- SrZrSeO6 (P312, #149), using the SrZrTeO6 cell parameters: r2SCAN static dielectric constant κ 14.0
- SrCa5As3At3 (Cm), at 6 GPa: r2SCAN static dielectric constant κ 10.2
- Ga2Al2BP5 (R3m, #160), +1.5% biaxial (10-10) strain at constant perpendicular cell length: r2SCAN (remark: doubtful) static dielectric constant κ 10.7
- CuBC4N4 (P-43m), +2.4% biaxial strain in the (111) plane, other dimensions held: N12 static dielectric constant κ 3.0
- SrCaS4 (P2/c): PBEsol static dielectric constant κ 11.1
- ordered Hg0.25Mg0.75Se (P-43m, #215): PBEsol static dielectric constant κ 9.9
- Sr2HgO3 (I4/mmm, #139): PBEsol (remark: doubtful) static dielectric constant κ 41.4
- LuMoN3 (Cmcm): PBEsol (remark: doubtful) static dielectric constant κ 23.5
- BiTlF6 (R-3, #148), -1.2% isotropic strain within the (10-10) plane: PBEsol static dielectric constant κ 9.6
- BeZn2CdSeTe3 (Pm, #6), P = 4 GPa: r2SCAN static dielectric constant κ 9.5
- GaO (gallium(II) oxide) (Immm, #71): PBEsol static dielectric constant κ 15.4
- BaV2PdO8 (P-3): r²SCAN+D3(BJ)-ATM static dielectric constant κ 11.3
- Ga2Al5Sb7 (R3m, #160): PBEsol (remark: doubtful) static dielectric constant κ 15.0
- ordered Cd0.5Mg0.5S (Pmn2_1, #31), +2.4% [001] uniaxial strain: r2SCAN static dielectric constant κ 7.6
- ordered Sr0.5Ba0.5O2 (C2, #5), using the SrCaO4 cell parameters: r²SCAN+D3(BJ)-ATM (remark: doubtful: this method may have relaxed the cell to another structure than the given one) static dielectric constant κ 13.2
- CsAlC2S6 (R-3, #148): PBEsol (remark: doubtful) static dielectric constant κ 10.3
- Zn2Sb2O7 (C2/c, #15), using the Zn2V2O7 cell parameters: PBEsol (remark: doubtful) static dielectric constant κ 23.5
- MgSeO4 (magnesium selenate) (I-4, #82), -0.75% isotropic strain within the (001) plane: PBEsol static dielectric constant κ 3.8
- MgCdGe2P3As (P1, #1): r2SCAN static dielectric constant κ 12.3
- Li2ScRhO4 (P2/m, #10): PBEsol (remark: doubtful) static dielectric constant κ 26.7
- FrAu2CuSe2 (C2/m, #12): PBEsol static dielectric constant κ 8.8
- Rb2K2SeS (Pmn2_1, #31), -0.5% isotropic strain within the (010) plane: PBEsol static dielectric constant κ 8.8
- SrCaZnTe3 (Cmcm): r²SCAN+D3(BJ) static dielectric constant κ 13.0
- Be4Se3O (P-43m, #215), -2% [110] uniaxial strain: LDA static dielectric constant κ 9.3